Simulation summary

Formula & Functional & Remark & log10 of the rate constant for desorption in s⁻¹ at 200 °C & log10 of the rate constant for desorption in s⁻¹ at 300 °C & log10 of the rate constant for desorption in s⁻¹ at 400 °C \\
\hline
PF$_3$ adsorbed on the (111) facet of CoSi$_2$ with Si as the terminating layer & detailed balance with unit sticking on rev-vdW-DF2 & this method missed its lab check on binding energies & 4.8 & 6.9 & 8.3 \\